compound; space group; case; functional; remark; isotropic hyperfine constant a of yttrium-89 [MHz]; anisotropic ⁸⁹Y hyperfine parameter b (A∥ = a + 2b) [MHz]
cubic yttria; Ia-3; F_O-Ca_Y, charge +1, spin 1/2, on the Y site with 6 O at a mean 2.28 Å, about C1 symmetry, nucleus: Y with 6 O at 2.22 to 2.31 Å, 2.31 Å from the atom with the most spin; PBEsol on HSE06 geometries; the isotropic part lacks core polarization; 5.69; 0.24
monoclinic HfO2; P21/c; Ti on Hf's site next to Y on Hf's site, charge 0, spin 1/2, about C1 symmetry, nucleus: Y with 7 O at 2.15 to 2.46 Å, part of the defect, 4.54 Å from the atom with the most spin; r²SCAN on HSE06 geometries; "a lower, rearranged state exists; the isotropic part lacks core polarization"; -7.26; -1.76
zircon (ZrSiO4); -; Y_Zr, charge +1, spin 1, about C1 symmetry, nucleus: Y with 8 O at 2.20 to 2.61 Å, part of the defect, 2.61 Å from the atom with the most spin; HSE06; the isotropic part lacks core polarization; 1.35; 0.49
alpha-aluminum oxide; R-3c; Y_Al-Ga_Al, charge +1, spin 1/2, about C1 symmetry, nucleus: Y with 8 O at 2.07 to 3.07 Å, part of the defect, 4.24 Å from the atom with the most spin; DD-PBE0 on HSE06 geometries; the isotropic part lacks core polarization; -5.34; -1.69